Computed values

| crystal | space group | case | theory | remark | magnetic moment [μB/atom] |
|---|---|---|---|---|---|
| ruthenium(III) iodide | P$\bar{3}$1m | freestanding sheet, 2 layers | HSE06+D3(BJ) | - | 0.25 |
| Fe$_{2}$Co$_{3}$Ga | P$\bar{3}$m1 | - | HSE | - | 1.70 |
| Fe3Ni | R-3m | - | DFT-LDA | - | 2.03 |
| NiC$_{2}$N$_{2}$Se$_{2}$ | C2/m | - | HSE | - | 0.29 |
| lithium hexachloroiridate(IV) | R$\bar{3}$ | freestanding sheet, 2 layers | HSE | - | 0.11 |
| MgMnAu2 | - | (110) film, about 9 Å thick, with Cd for the outermost Mg | HSE | - | 1.18 |
| MnPtS$_{2}$O$_{8}$ | C2/m | - | LDA+U | doubtful: a missing or small moment may come from starting with too little spin, or none | 0.42 |
| VCo$_{2}$Sn$_{3}$ | Cmmm | - | r²SCAN | - | 0.84 |
| Ce2Br5 | P21/m | (001) surface, 13.4 Å film | PBEsol+SOC | - | 0.41 |
| zircon-type samarium chromate(V) | - | - | r²SCAN | - | 1.00 |
| K$_{2}$NaUCl$_{6}$ | Fm$\bar{3}$m | - | r²SCAN | - | 0.30 |
| Ca$_{2}$MnI$_{6}$ | R$\bar{3}$ | freestanding sheet, 2 layers | HISS | - | 0.56 |